{"compound": "CH2CO(a) → CH2(a) + CO(a) at the CoSi2(111) surface", "method": "non-spin-polarized r²SCAN+rVV10//rev-vdW-DF2 in VASP", "remark": "the same calculation in rev-vdW-DF2 missed its lab check; these minima needn't be the lowest", "intrinsic forward barrier from the minimum immediately before the transition state [eV]": 0.472, "E_a,rev from the local minimum directly following the TS [eV]": 1.249}
{"compound": "reaction CH3* → CH2* + H* on HfSi(210)", "method": "non-spin-polarized r²SCAN+rVV10//rev-vdW-DF2 in VASP", "remark": "the same calculation in rev-vdW-DF2 missed its lab check; these minima needn't be the lowest", "intrinsic forward barrier from the minimum immediately before the transition state [eV]": 0.902, "E_a,rev from the local minimum directly following the TS [eV]": 1.043}
{"compound": "surface reaction CH3C(C)CH(ads) + O(ads) → CH2C(C)CH(ads) + OH(ads) on Ru(10-15)", "method": "non-spin-polarized r²SCAN+rVV10//rev-vdW-DF2 in VASP", "remark": "the same calculation in rev-vdW-DF2 missed its lab check; these minima needn't be the lowest", "intrinsic forward barrier from the minimum immediately before the transition state [eV]": 1.040, "E_a,rev from the local minimum directly following the TS [eV]": 0.399}
{"compound": "dissociation of adsorbed N2O into adsorbed N2 and O on Rh(111)", "method": "non-spin-polarized r²SCAN+rVV10//rev-vdW-DF2", "remark": "the same calculation in rev-vdW-DF2 missed its lab check; these minima needn't be the lowest", "intrinsic forward barrier from the minimum immediately before the transition state [eV]": 0.105, "E_a,rev from the local minimum directly following the TS [eV]": 2.964}
{"compound": "reaction SiOCH(CH2N(CH3)2)(CH3)* → dmap* + Si* on NiSi(111)", "system": "dmap: 1-dimethylamino-2-propoxide", "method": "non-spin-polarized r²SCAN+rVV10//rev-vdW-DF2 in VASP", "remark": "the same calculation in rev-vdW-DF2 missed its lab check; these minima needn't be the lowest", "intrinsic forward barrier from the minimum immediately before the transition state [eV]": 0.021, "E_a,rev from the local minimum directly following the TS [eV]": 1.070}
{"compound": "reaction CNH2* → NH2* + C* on hexagonal MoSi2(10-11)", "method": "non-spin-polarized r²SCAN+rVV10//rev-vdW-DF2 in VASP", "remark": "the same calculation in rev-vdW-DF2 missed its lab check; these minima needn't be the lowest", "intrinsic forward barrier from the minimum immediately before the transition state [eV]": 1.328, "E_a,rev from the local minimum directly following the TS [eV]": 1.197}
{"compound": "reaction AlHI* → AlI* + H* on CoAl(110)", "method": "non-spin-polarized r²SCAN+rVV10//rev-vdW-DF2", "remark": "the same calculation in rev-vdW-DF2 missed its lab check; these minima needn't be the lowest", "intrinsic forward barrier from the minimum immediately before the transition state [eV]": 0.022, "E_a,rev from the local minimum directly following the TS [eV]": 0.156}
{"compound": "dissociation of adsorbed CH2CHCH into adsorbed CHCHCH and H on Mo(110)", "method": "non-spin-polarized r²SCAN+rVV10//rev-vdW-DF2 in VASP", "remark": "the same calculation in rev-vdW-DF2 missed its lab check; these minima needn't be the lowest", "intrinsic forward barrier from the minimum immediately before the transition state [eV]": 0.348, "E_a,rev from the local minimum directly following the TS [eV]": 0.731}
{"compound": "the reaction SiCl2(CH3)2* → SiCl2CH3* + CH3* on W(110)", "method": "non-spin-polarized r²SCAN+rVV10//rev-vdW-DF2 in VASP", "remark": "the same calculation in rev-vdW-DF2 missed its lab check; these minima needn't be the lowest", "intrinsic forward barrier from the minimum immediately before the transition state [eV]": 0.578, "E_a,rev from the local minimum directly following the TS [eV]": 1.382}
{"compound": "reaction SiH2F* → SiH2* + F* on tetragonal WSi2(112)", "method": "non-spin-polarized r²SCAN+rVV10//rev-vdW-DF2", "remark": "the same calculation in rev-vdW-DF2 missed its lab check; these minima needn't be the lowest", "intrinsic forward barrier from the minimum immediately before the transition state [eV]": 0.046, "E_a,rev from the local minimum directly following the TS [eV]": 1.135}
{"compound": "reaction Mo(NH)(OH)Cl2* → Mo(OH)Cl2* + NH* on β-Mo2N(001)", "method": "non-spin-polarized r²SCAN+rVV10//rev-vdW-DF2", "remark": "the same calculation in rev-vdW-DF2 missed its lab check; these minima needn't be the lowest", "intrinsic forward barrier from the minimum immediately before the transition state [eV]": 1.438, "E_a,rev from the local minimum directly following the TS [eV]": 1.048}
{"compound": "dissociation of adsorbed CO2 into adsorbed CO and O on Ir(211)", "method": "non-spin-polarized r²SCAN+rVV10//rev-vdW-DF2 in VASP", "remark": "the same calculation in rev-vdW-DF2 missed its lab check; these minima needn't be the lowest", "intrinsic forward barrier from the minimum immediately before the transition state [eV]": 0.112, "E_a,rev from the local minimum directly following the TS [eV]": 1.293}
{"compound": "reaction SiHI2* → SiI2* + H* on CsCl-type RuSi(110)", "method": "non-spin-polarized r²SCAN+rVV10//rev-vdW-DF2", "remark": "the same calculation in rev-vdW-DF2 missed its lab check; these minima needn't be the lowest", "intrinsic forward barrier from the minimum immediately before the transition state [eV]": 0.522, "E_a,rev from the local minimum directly following the TS [eV]": 0.229}
{"compound": "reaction HF* → F* + H* on IrAl(110)", "method": "non-spin-polarized r²SCAN+rVV10//rev-vdW-DF2", "remark": "the same calculation in rev-vdW-DF2 missed its lab check; these minima needn't be the lowest", "intrinsic forward barrier from the minimum immediately before the transition state [eV]": 0.018, "E_a,rev from the local minimum directly following the TS [eV]": 1.115}
{"compound": "reaction cyclo[C(CHCH3)CHCHCHCH]* → cyclo[C(CH)CHCHCHCH]* + CH3* on δ-Ni2Si(100)", "method": "non-spin-polarized r²SCAN+rVV10//rev-vdW-DF2", "remark": "the same calculation in rev-vdW-DF2 missed its lab check; these minima needn't be the lowest", "intrinsic forward barrier from the minimum immediately before the transition state [eV]": 1.228, "E_a,rev from the local minimum directly following the TS [eV]": 0.148}
{"compound": "reaction CNH* → NH* + C* on Al3Sc(111)", "method": "non-spin-polarized r²SCAN+rVV10//rev-vdW-DF2", "remark": "the same calculation in rev-vdW-DF2 missed its lab check; these minima needn't be the lowest", "intrinsic forward barrier from the minimum immediately before the transition state [eV]": 0.283, "E_a,rev from the local minimum directly following the TS [eV]": 1.135}